compound & symmetry & case & theory & result \\
\hline
ZrTaAg & P4/nmm & - & PBEsol & frequency of the lowest Γ-point optical mode (negative values denote imaginary frequencies) 78.41 1/cm; phonon-limited in-plane resistivity ρab at 300 K 24.19 micro-ohm cm; phonon-limited resistivity along the c axis at 300 K 35.62 micro-ohm cm; λ 0.573; electron mean free path at 300 K 4.265 nm \\
L12 TiPd₃ & - & +1.5% uniaxial strain parallel to [111] & HSE06 & frequency of the lowest Γ-point optical mode (negative values denote imaginary frequencies) 111.2 1/cm \\
TiCuAl2 & P4/mmm & on the lattice of ScCuAl2 & PET-OMat-S (machine-learned potential) & frequency of the lowest Γ-point optical mode (negative values denote imaginary frequencies) 103.3 1/cm \\
AgPS & Pnma & +1.2% (001) biaxial strain & PBEsol & frequency of the lowest Γ-point optical mode (negative values denote imaginary frequencies) 18.95 1/cm \\
zinc cadmium indium sulfide (Zn₃Cd₂In₂S₈) & F222 & (001) in-plane biaxial strain of -3.6%, no out-of-plane cell relaxation & HSE06 & frequency of the lowest Γ-point optical mode (negative values denote imaginary frequencies) 37.15 1/cm \\
Pt6Ag2B & Fm-3m & - & PBEsol & frequency of the lowest Γ-point optical mode (negative values denote imaginary frequencies) 59.55 1/cm; λ 0.402; electron mean free path at 300 K 8.027 nm \\
zirconium titanium niobium nitride (ZrTiNb₂N₄) & Pmmm & - & PBEsol & frequency of the lowest Γ-point optical mode (negative values denote imaginary frequencies) 134.9 1/cm \\
lithium iridium telluride (LiIrTe₂) & P6₃/mmc & - & vdW-DF3-opt2 & frequency of the lowest Γ-point optical mode (negative values denote imaginary frequencies) -33.74 1/cm \\
intermetallic YTiPt & P4/nmm & - & PBEsol & frequency of the lowest Γ-point optical mode (negative values denote imaginary frequencies) 77.85 1/cm; phonon-limited in-plane resistivity ρab at 300 K 38.15 micro-ohm cm; phonon-limited resistivity along the c axis at 300 K 54.65 micro-ohm cm; λ 0.504; electron mean free path at 300 K 3.293 nm \\
cesium rubidium gold phosphide (Cs₃RbAu₂P₂) & Pm & +3% (001) biaxial strain & PBEsol & frequency of the lowest Γ-point optical mode (negative values denote imaginary frequencies) 20.18 1/cm \\
rubidium silver thorium sulfide (Rb₂Ag₂ThS₄) & C2/m & - & PET-OMat-S (machine-learned potential) & frequency of the lowest Γ-point optical mode (negative values denote imaginary frequencies) 44.46 1/cm \\
intermetallic Ba₄ZnCd & Cmmm & -3% (001) biaxial strain & HSE06 & frequency of the lowest Γ-point optical mode (negative values denote imaginary frequencies) 29.73 1/cm \\